Within r²SCAN+rVV10 with HSE06 band edges, cubic GaN(111)A covered by PtSe2(0001) (remark: this method failed a lab check: a barrier's change between two metals on one substrate) is found to have a Schottky barrier height for electrons of 0.265 eV and a Schottky barrier height for holes of 2.74 eV.